First-principles data

Crystal  Space group  Method  Remark  Formation energy [eV per atom]
trigonal Ge2BiGaS5  #156  SCAN  doubtful: it includes the strain energy of another functional's geometry  -0.30
hexagonal ThCu2  #191  LDA  -  -0.17
HfTaN2  C2/m  PBEsol  -  -1.35
orthorhombic Hf2ZrTaO8  #21  PBE  -  -3.25
hexagonal NiAuCu2In2  #187  PET-OMat-S (machine-learned potential)  -  0.04
AlSbO4  P3121  r2SCAN  -  -2.11
trigonal Al3PAsSb  #156  PBE  -  -0.39
monoclinic AgH4GaO4  #10  PBE+D3(BJ)  -  -0.99